Simulation summary

We ran DFT (r2SCAN) on LiSbS2 (C2/c) and found that its conduction-band density-of-states effective mass is 1.1 m_0, its electron effective density of states (Nc) at 300 K is 2.9e+19 cm^-3, its energy offset of the second conduction band from the first is 0.00 eV, its m_h is 0.26 m_0, its hole density-of-states effective mass is 0.28 m_0 and its VB effective density of states at 300 K is 3.8e+18 cm^-3.
We ran r2SCAN+rVV10 on SrYMnSe4 (P21/m) and found that its conduction-band density-of-states effective mass is 2.3 m_0, its electron effective density of states (Nc) at 300 K is 9e+19 cm^-3, its energy of the next same-spin conduction band above the lowest conduction band is 0.00 eV, its m_h is 0.35 m_0, its hole density-of-states effective mass is 3.2 m_0 and its VB effective density of states at 300 K is 1.5e+20 cm^-3.
We ran DFT (r2SCAN) on RbTlGeO3 (P-1, no. 2) and found that its conduction-band density-of-states effective mass is 0.77 m_0, its electron effective density of states (Nc) at 300 K is 1.7e+19 cm^-3, its energy offset of the second conduction band from the first is 0.83 eV, its m_h is 3.7 m_0, its hole density-of-states effective mass is 5.4 m_0 and its VB effective density of states at 300 K is 3.1e+20 cm^-3.
We ran r2SCAN+rVV10 on P5N5Br10 (P-1, no. 2) and found that its conduction-band density-of-states effective mass is 3.2 m_0, its electron effective density of states (Nc) at 300 K is 1.5e+20 cm^-3, its energy offset of the second conduction band from the first is 0.01 eV, its m_h is 6.6 m_0, its hole density-of-states effective mass is 5.6 m_0 and its VB effective density of states at 300 K is 3.4e+20 cm^-3.
We ran DFT (r2SCAN) on K2NbO2F3 (Pnma, no. 62) and found that its conduction-band density-of-states effective mass is 8.0 m_0, its electron effective density of states (Nc) at 300 K is 5.6e+20 cm^-3, its energy offset of the second conduction band from the first is 0.00 eV, its m_h is 12 m_0, its hole density-of-states effective mass is 15 m_0 and its VB effective density of states at 300 K is 1.5e+21 cm^-3.
When Sr3YIrO6 (R-3c, no. 167) is calculated with DFT (r2SCAN), the conduction-band density-of-states effective mass is 4.8 m_0, the electron effective density of states (Nc) at 300 K is 2.6e+20 cm^-3, the energy offset of the second conduction band from the first is 0.08 eV, the m_h is 4.5 m_0, the hole density-of-states effective mass is 8.7 m_0 and the VB effective density of states at 300 K is 6.4e+20 cm^-3.
We ran r2SCAN+rVV10 on gamma-In2S3 (P-3m1) and found that its conduction-band density-of-states effective mass is 0.71 m_0, its electron effective density of states (Nc) at 300 K is 1.5e+19 cm^-3, its energy offset of the second conduction band from the first is 2.95 eV, its m_h is 0.90 m_0, its hole density-of-states effective mass is 6.1 m_0 and its VB effective density of states at 300 K is 3.8e+20 cm^-3.
We ran DFT (r2SCAN) on NaFeUN3 (P21/m, no. 11) and found that its conduction-band density-of-states effective mass is 10 m_0, its electron effective density of states (Nc) at 300 K is 8e+20 cm^-3, its energy of the next same-spin conduction band above the lowest conduction band is 0.06 eV, its m_h is 14 m_0, its hole density-of-states effective mass is 13 m_0 and its VB effective density of states at 300 K is 1.2e+21 cm^-3.